{"formula": "Ta4NbB6", "sg": "Cmmm", "case": "(081) surface", "xc": "r2SCAN", "E_vac − E_F [eV]": 4.66}
{"formula": "tetragonal TiCuAl2", "sg": "P4/mmm", "xc": "r2SCAN", "bulk modulus B [GPa]": 127}
{"formula": "rhombohedral Hf2Al4C5", "sg": "R-3m", "xc": "derived from Eliashberg theory (on r2SCAN's linear response, with PBEsol's spin-orbit correction)", "depairing current density J_d of the defect-free crystal [MA/cm²]": 0.00}
{"formula": "Y3MoO6", "sg": "R-3", "xc": "r2SCAN+U", "remark": "without scattering by spins", "κ_ph,a (300 K, r2SCAN+U BTE) [W m-1 K-1]": 16.37, "lattice contribution to the thermal conductivity along b at room temperature (Peierls–Boltzmann equation, r2SCAN with a Hubbard U correction) [W m-1 K-1]": 16.37, "lattice thermal conductivity along the c axis at room temperature (BTE, r2SCAN+U) [W m-1 K-1]": 13.85, "largest eigenvalue of κ_lat (r2SCAN+U, phonon BTE, T = 300 K) [W m-1 K-1]": 16.37, "orientation-averaged κ_ph at room temperature with all elements monoisotopic (Boltzmann transport, r2SCAN with a Hubbard U correction) [W m-1 K-1]": 15.63}
{"formula": "tetragonal Cu2MgSiTe4", "sg": "I-42m", "xc": "DD-RSH-CAM with spin-orbit coupling", "theoretical DD-RSH-CAM minimum direct gap minus fundamental gap [eV]": 0.11}
{"formula": "wolframite-type MnMoO4", "sg": "P2/c", "xc": "a symmetry test for piezoelectricity", "largest ratio of the squared effective piezoelectric coefficient e31,f to the absolute permittivity [GPa]": 0.0, "d_h [pC/N]": 0.0, "highest piezoelectric charge constant in shear [pC/N]": 0.0, "maximum thickness-shear electromechanical coupling coefficient k² [%]": 0.0}
{"formula": "orthorhombic Sc3Mg4Al", "sg": "Immm", "xc": "phonons alone in r2SCAN, at 300 K", "r2SCAN electron mean free path at room temperature, including any spin-orbit correction [nm]": 7.2, "ρ_ph(300 K) from r2SCAN with any SOC correction [μΩ-cm]": 27.84}
{"formula": "Cu2HgO4", "sg": "I41/a", "xc": "r2SCAN", "volume per atom [Å³ per atom]": 11.1}